Computed values

## Hf1 O4 Zr1 [No. 14]
GGA-PBEsol results
energy per atom referenced to the I41/a structure: 29.69 meV/atom

## Cu2ZnO4 [Fd-3m]
LAK results
remark: doubtful: it includes the strain energy of another functional's geometry
energy per atom referenced to the I41/a structure: -130.9 meV/atom

## Nb1 O2 [No. 141]
DFT-LDA results
remark: doubtful: it includes the strain energy of another functional's geometry
energy per atom referenced to the I41/a structure: 24.27 meV/atom

## Ba1 O4 W1 [No. 63]
r²SCAN50 results
remark: doubtful: it includes the strain energy of another functional's geometry
energy per atom referenced to the I41/a structure: 108.1 meV/atom